DFT results

ScAgCd2 (Fm-3m), -0.8% biaxial strain in the (111) plane | r2SCAN | lowest optical phonon at the zone centre (negative if imaginary) 103.2 cm⁻¹
beryllium selenide (P4/nmm, #129), -1% uniaxial strain along [100] | PET-OMAD-S+D3(BJ) (machine-learned potential) | lowest optical phonon at the zone centre (negative if imaginary) 136.6 cm⁻¹
Al3Ga2O8 (C2/m, #12) | SevenNet-0 (machine-learned potential) | lowest optical phonon at the zone centre (negative if imaginary) 142.8 cm⁻¹
BaLaNO (R3m) | r2SCAN | lowest optical phonon at the zone centre (negative if imaginary) 56.99 cm⁻¹
Hg3La4Zn (P4/mmm, #123), at 8 GPa | HSE06 | lowest optical phonon at the zone centre (negative if imaginary) 43.48 cm⁻¹
Al4GaP5 (I-4m2, #119), on the lattice of GaAl4As5 | PBEsol | lowest optical phonon at the zone centre (negative if imaginary) 86.61 cm⁻¹ | mean electronic relative permittivity 9.191 | long-wavelength refractive index (mean over directions) 3.032 | birefringence (extraordinary less ordinary index) -0.011
SiSrZn3 (I4mm, #107) | HISS | lowest optical phonon at the zone centre (negative if imaginary) 105.6 cm⁻¹
TaNSe (C2/m) | r2SCAN | lowest optical phonon at the zone centre (negative if imaginary) 25.29 cm⁻¹
sulfur(IV) oxide (P212121, #19), at 2 GPa | PET-OMat-S+D3(BJ) (machine-learned potential) | lowest optical phonon at the zone centre (negative if imaginary) 63.97 cm⁻¹
Cu2CdGeS2Te2 (Fmm2) | PET-MAD-S 1.6 (machine-learned potential) | lowest optical phonon at the zone centre (negative if imaginary) 41.08 cm⁻¹
Ba2IrNiO6 (Fm-3m) | PET-OMat-S (machine-learned potential) | lowest optical phonon at the zone centre (negative if imaginary) 103.5 cm⁻¹
Br3FK2V (Immm, #71) | r2SCAN (remark: not the ground state) | lowest optical phonon at the zone centre (negative if imaginary) 49.29 cm⁻¹